DFT results

methylated amorphous SiO$_2$ with 2.8 Si-CH$_3$/nm² and 1.4 OH/nm² (model of SiOCH), reaction CoCp(CO)2 → Co(C5H5)(CO)* + CO (CoCp(CO)2 = dicarbonyl(cyclopentadienyl)cobalt), 1.45 nm² of surface per supercell
functional: rev-vdW-DF2//r2SCAN+rVV10
remark: r2SCAN+rVV10 missed its lab check on barriers; one patch of a glass that a learned potential made; the slab may have a lower form
activation barrier (from the adsorbed state): 1.91 eV
transition-state energy (relative to the separated reactants): 1.28 eV

gaseous ScS, name: scandium monosulfide
functional: B2GP-PLYP-D3(BJ)//ωB97X-D3(BJ)
remark: not checked against measurements
vertical ionization energy: 6.55 eV
adiabatic ionization energy: 6.58 eV
vertical electron affinity: 1.48 eV
adiabatic electron affinity: 1.55 eV
anion vertical detachment energy: 1.55 eV

gas-phase reaction HiPr-amd → CH3CH(CH3)NHC(CH3)N + CH3CHCH3, HiPr-amd: N,N'-diisopropylacetamidine
functional: r2SCAN+rVV10//PBE0-D3(BJ)
remark: not checked against measurements
reaction enthalpy at 298 K: 288.0 kJ/mol

gaseous Ta(NEt)I3⁻, doublet, anion of: (ethylimido)triiodotantalum
functional: ωB97X-D3(BJ)
largest I-Ta-N angle: 113 degrees

Si₃-back-bonded C dangling bond near the polar-face interfaces of nitrided SiO$_2$ with 4H-SiC, 1.0 Å into the 4H-SiC from interface 2, the C face, (000-1), of 4H-SiC against nitrided SiO2
functional: HSE06
remark: one site in one model; this method failed its lab check
transition level above valence band of 4H-SiC (0/-1): 1.71 eV

the aqueous conversion of [Ga(C3H5NO2S)(H2O)3]⁺ (octahedral, singlet, ligand bound by 1 amine N, 1 carboxyl O and 1 thiol S) to [Ga(C3H6NO2S)(OH)(H2O)3]⁺ (octahedral, singlet, ligand bound by 1 amine N and 1 carboxyl O, protonated at thiol S), balanced by liquid water; ligand, in any protonation state: L-cysteinate
functional: ωB97M-V/SMD//B3LYP-D4 with 12 explicit outer waters and a learned potential's vibrations
remark: not checked against measurements; unsure by about 10 kJ/mol
standard Gibbs energy change at 25 °C: 6.0 kJ/mol

reaction VOCl(g) + e⁻ → VO⁻(g) + Cl(g)
functional: B2GP-PLYP-D3(BJ)//ωB97X-D3(BJ)
remark: not checked against measurements; spin-contaminated
thermochemical threshold energy at 0 K: 3.47 eV

amorphous In-Ga-Zn-O (In:Ga:Zn = 3:1:2), O atom (bonded to 3 In and 1 Zn; 3.27 Å from the defect) at an O vacancy (charge +2; the missing O was bonded to 3 In and 1 Zn; nearest metals Zn at 1.9 Å, In at 2.3 Å, In at 2.4 Å, In at 2.6 Å and In at 3.4 Å)
functional: HSE06 on r2SCAN geometries
remark: such values missed their lab check; a learned potential made the glass; includes a lasting rearrangement of the glass
quadrupole coupling C_Q of ¹⁷O: 0.71 MHz

alpha-gallium mononitride, $\mathrm{Br_{N}}$ defect
functional: r2SCAN with HSE06 band edges + a hydrogenic model with r2SCAN's band mass
remark: the host's gap may be too narrow
transition level above valence band (+2/+1): 3.10 eV
transition level below conduction band (+2/+1): 0.11 eV
transition level above valence band (+1/0): 3.19 eV
transition level below conduction band (+1/0): 0.03 eV

amorphous In-Ga-Zn-O (In:Ga:Zn = 2:2:1), Zn atom (with a share of the trapped electrons; neighbours O at 2.03, 2.10 and 2.18 Å; nearest metal Ga at 2.50 Å; 4.5 Å from the defect) at interstitial H (charge -1; as a hydroxyl; nearest metals Zn at 2.5 Å, In at 2.7 Å, In at 2.8 Å, Ga at 2.9 Å and Zn at 2.9 Å)
functional: HSE06 on r2SCAN geometries
remark: such values missed their lab check; a learned potential made the glass; it may ionize in a larger cell; metals trap two of the electrons, and in HSE06 such forms are almost never as stable as charge +1; includes a lasting rearrangement of the glass
quadrupole coupling C_Q of ⁶⁷Zn: 17.2 MHz
field-gradient asymmetry η: 0.53

m-hafnium dioxide, $\mathrm{Co_{i}}$ defect, spin-polarized, total moment 1 μB at charge state -2 and 0 μB at charge state -3
functional: HSE06
remark: one charge is never the lowest (negative U); may be a broken-symmetry spin state; such energies were too low in their lab check
vertical photoionization energy (electron release from charge -3): 1.14 eV

product-side complex on the gas-phase ligand-exchange pathway from Al(C$_2$H$_5$)$_3$ + Al(CH$_3$)$_3$ to Al(C$_2$H$_5$)$_2$(CH$_3$) + Al(C$_2$H$_5$)(CH$_3$)$_2$, spin singlet
functional: ωB97X-D3(BJ)
entropy at 298 K and 1 bar relative to the separated reactants: -199.0 J/(mol K)
Al-Al distance (additional bond between the two reactants): 2.55 Å
Al-Al Mayer bond order (additional bond between the two reactants): 0.24
Al-C distance (additional bond between the two reactants): 2.12 Å
Al-C Mayer bond order (additional bond between the two reactants): 0.62
total Hirshfeld charge on the first reactant's atoms: -0.14 e

Si dangling bond (backed by two N and one O) with added F near the interface of Si2N2O on Si(001), depth in a-Si$_2$N$_2$O = 3.4 Å, relative to interface 2
functional: HSE06
remark: one site in one model; the site was built around H, so may be tight; a lower structure may be missing; not checked against measurements
passivation reaction energy (negative if exothermic) exchanging atoms with F2 molecules (Fermi level at mid-gap of Si): -3.84 eV
passivation reaction energy (negative if exothermic) from HF, releasing 1/2 H2 (Fermi level at mid-gap of Si): -0.94 eV

Si2N2O (Cmc21), interstitial Ge, in the lowest form on its migration path
functional: HSE06
remark: not checked against measurements
relaxation volume (charge +2, Fermi level at the valence band top): 0.1 Å³
relaxation volume (charge +2, Fermi level at the conduction band bottom): 18.6 Å³

Ru(0001), with a full layer of H in fcc hollows, surface Ru atom (bonded to 4 H and 9 Ru; 0.1 Å above the adsorbate-free surface's top heavy atom) beside adsorbed atomic N, coverage 0.99 per nm²
functional: RPBE ΔSCF on r2SCAN+rVV10 geometries
remark: at best metastable, as a reacted form is lower; a bond of the surface opens
core-level Ru 3d5/2 binding energy (from the Fermi level, calibrated to one measured line): 279.94 eV
core-level Ru 3d5/2 binding-energy shift (relative to the substrate's own line): -0.06 eV

(Ta, N) co-doped anatase TiO$_2$ (1 Ta_Ti + 1 N_O in 16 f.u.), relaxed to zero stress, lowest-energy configuration sampled
functional: PBEsol
remark: the same calculation in r2SCAN+rVV10 missed its lab check; these methods wrongly put other TiO2 phases below rutile
energy relative to the rutile phase: -65.1 meV per formula unit